DFT results

| formula | space group | system | theory | mean outward shift of the defect site's first shell of neighbours [Å] | largest shift of a host atom [Å] |
|---|---|---|---|---|---|
| ZrCu4Zn | F-43m | neutral Cu vacancy, 24-atom cell | r²SCAN | -0.070 | 0.080 |